Simulation summary

amorphous InGaZnO4 cooled from the melt at 270 K/ps, O atom (bonded to 2 In, 1 Ga and 1 Zn at 1.85 to 2.27 Å), no defects, quench #3 by LAK on r2SCAN geometries (remark: such values missed their lab check; a learned potential made the glass) -> ¹⁷O quadrupolar coupling constant C_Q -2.00 MHz